DFT results

| formula | symmetry | functional | remark | Pugh's ratio B/G | longitudinal speed of sound [km/s] | transverse wave speed cT [km/s] | mean sound velocity vm [km/s] | θ_Debye [K] | theoretical minimum κL [W/m·K] |
|---|---|---|---|---|---|---|---|---|---|
| Ca3Ag4Si4 | Immm | DFT (r2SCAN) | metallic, and in good metals electrons carry most of the heat | 2.24 | 4.79 | 2.53 | 2.83 | 306 | 0.72 |